1. NbBiCs₄Br₄Cl₈ [C2/m]: DFT (PBE) hole mass (harmonic mean over directions) 2.600 m_e, energy of mixing from Cs4BiNbBr12 and Cs4BiNbCl12 in the R-3m structure 0.874 meV/atom
2. ZrSn2GeO8 [I-4]: DFT (PBEsol) (remark: doubtful) hole mass (harmonic mean over directions) 2.857 m_e
3. In5GaSe6 [Cm]: DFT-LDA (remark: doubtful: the gap is so narrow that the bands may be inverted) hole mass (harmonic mean over directions) 0.086 m_e
4. ordered Mg₀.₂Zn₀.₆Cd₀.₂O [Cm]: DFT (PBEsol) hole mass (harmonic mean over directions) 0.453 m_e, energy of mixing from MgZn4O5 and MgCd4O5 in the Cm structure 7.637 meV/atom